First-principles data

crystal & system & theory & remark & result \\
\hline
Rh(100) surface step *Rh(acac)2 → *Rh(CH₃C(O)CHC(CH₂)O)(acac) + *H & acac: acetylacetonate & rev-vdW-DF2 & - & length of the breaking C-H bond in the transition state 1.38 Å; ν_imag of the transition state (magnitude, slab frozen) 590 1/cm; net charge on the adsorbate at the saddle point (Bader partitioning) -0.45 e; ZPE correction to the forward barrier -0.09 eV \\
surface reaction in which Ir(cod)(Cp)* and O* give Ir(cyclo[CCH₂CH₂CHCHCH₂CH₂CH])(Cp)* and OH* on an Ir(100) slab & cod: 1,5-cyclooctadiene & rev-vdW-DF2 & a lower path, on which other bonds change too, may exist; a much lower path may exist & length of the breaking C-H bond in the transition state 1.28 Å; TS H···O distance (bond formation) 1.35 Å; ν_imag of the transition state (magnitude, slab frozen) 982 1/cm; net charge on the adsorbate at the saddle point (Bader partitioning) -0.29 e; ZPE correction to the forward barrier -0.14 eV \\